At the DFT (PBE) level, ordered Ge1.5Si1.5N4 (R3) (-0.75% uniaxial strain along [0001]) shows a direction-averaged hole mass m_h (harmonic mean) of 1.436 m_e, a strain energy of 0.830 meV per atom and a longitudinal stress in uniaxial tension (+) or compression (−) of -3.150 GPa.
According to PBE+D3(BJ), Al4TeSe2S (P3m1) (on the lattice of Ga4TeSe2S) has a direction-averaged hole mass m_h (harmonic mean) of 0.322 m_e, a polycrystalline shear modulus in the Voigt-Reuss-Hill approximation of 20.70 GPa, a VRH Young's modulus of 51.70 GPa, a single-crystal elastic constant C11 of 86.33 GPa and a single-crystal elastic constant C12 of 23.04 GPa.
At the DFT (LDA) level, Sc3GaO6 (R3) (remark: doubtful) shows a direction-averaged hole mass m_h (harmonic mean) of 1.370 m_e.
When SiC (alpha, wurtzite, P63mc) is measured, the hole mass is 1 m_e (300 K). At the DFT (PBE) level, 2H-SiC (P63mc) shows a direction-averaged hole mass m_h (harmonic mean) of 0.723 m_e.
According to DFT (LDA), CsKTe (F-43m) (remark: doubtful) has a direction-averaged hole mass m_h (harmonic mean) of 1.743 m_e.
According to r²SCAN+rVV10, K2LiLuCl6 (R-3m) has a direction-averaged hole mass m_h (harmonic mean) of 1.604 m_e.
At the DFT (r2SCAN) level, Pb3In2O5F2 (I4/mmm) shows a direction-averaged hole mass m_h (harmonic mean) of 0.776 m_e.
According to DFT (PBE), ordered Ga1.5In0.5O3 (R3) has a direction-averaged hole mass m_h (harmonic mean) of 1.546 m_e, a polycrystalline shear modulus in the Voigt-Reuss-Hill approximation of 74.50 GPa, a VRH Young's modulus of 196.3 GPa, a single-crystal elastic constant C11 of 318.6 GPa and a single-crystal elastic constant C12 of 152.5 GPa.
At the mBJ level, Zn4GeSiO8 (P3m1) (remark: doubtful) shows a direction-averaged hole mass m_h (harmonic mean) of 1.657 m_e.
According to DFT (PBE), W2TeO9 (Cmmm) (at 2.5 GPa) (remark: doubtful) has a direction-averaged hole mass m_h (harmonic mean) of 1.710 m_e.
At the DFT (PBEsol) level, phenacite-type Ge3N4 (+1.5% biaxial strain in the (0001) plane, other dimensions held) (remark: doubtful) shows a direction-averaged hole mass m_h (harmonic mean) of 3.991 m_e and a strain energy of 7.062 meV per atom.
At the DFT (r2SCAN) level, ordered Cs0.5Na0.5Cl (Cmcm) shows a direction-averaged hole mass m_h (harmonic mean) of 1.537 m_e.
According to LAK, ordered In0.75Sc0.25N (P3m1) (on the lattice of In3AlN4) has a direction-averaged hole mass m_h (harmonic mean) of 0.724 m_e.
At the DFT (PBEsol) level, SiO2 (Ima2) (+2% biaxial strain in the (001) plane) (remark: doubtful) shows a direction-averaged hole mass m_h (harmonic mean) of 3.106 m_e.
According to GFN1-xTB (tight binding), B3NP2 (Imm2) (+3% biaxial strain in the (100) plane) has a direction-averaged hole mass m_h (harmonic mean) of 0.332 m_e, a strain energy of 28.08 meV per atom and an average in-plane normal stress (+ tensile, − compressive) of 14.60 GPa.
At the DFT (PBE) level, WN2 (Fd-3m) (+1.5% uniaxial strain along [001]) (remark: doubtful) shows a direction-averaged hole mass m_h (harmonic mean) of 0.227 m_e.